Q: What does DFT-r2SCAN give for cubic Li<sub>2</sub>CdSb (Fm-3m, no. 225)?
A: The formation energy from the elements is -0.44 eV/atom.